Formula	System	Theory	Remark	Zero-point vibrational energy correction for the pre-reactive complex with respect to the separated molecule and glass [eV]	Zero-point correction to E_TS, with the free gas and the empty glass as reference [eV]	Zero-point energy correction to the energy of reaction (from the gas-phase molecule and the empty glass, with the by-product released as free gas) [eV]
Si27C18O45H54 model of organosilicate glass (SiCOH) with a methyl-to-silicon ratio of 2:3	reaction Si-CH3 + HCl → Si-Cl + CH4 of one molecule with one Si-CH3 bond, site selected as typical, Si–C distance 1.84 Å, first shell of 3 O and 1 C for the attacked Si, 3 H and 1 Si for the leaving C, Si–C–neighbor angles 111°, 111°, 111°	r2SCAN+rVV10	the glass is a bond-switching model	0.07	0.04	0.08
amorphous hydrogenated silicon carbonitride (a-SiCN:H) containing 39 at.% hydrogen (Si36N22C28H54 model)	reaction Si-H + NH3 → Si-NH2 + H2 of one molecule with one Si-H bond, for one typical Si–H bond of length 1.49 Å, with Si bound to 2 H and 2 C and the departing H bound to 1 Si	r2SCAN+rVV10	the glass is a bond-switching model; includes a lasting rearrangement of the glass	0.04	-0.01	-0.17